Computed values

1. ordered Al0.5Ga0.5P (space group P-4m2): PET-OMAD-S+D3(BJ) (machine-learned potential) mixing enthalpy with respect to F-43m AlP and F-43m GaP 4.112 meV per atom